{"compound": "trigonal LuAlSi2", "space_group": "No. 164", "method": "LDA", "remark": "doubtful", "electronic DOS in a window of about ±0.2 eV centered on the Fermi energy [states/eV per atom]": 0.294}
{"compound": "tetragonal BaLaAuO4", "space_group": "No. 107", "system": "on the lattice of BaLaCuO4", "method": "HSE06", "remark": "doubtful: it relaxed to a cell whose proportions differ from the given one's by over 8%", "electronic DOS in a window of about ±0.2 eV centered on the Fermi energy [states/eV per atom]": 0.249}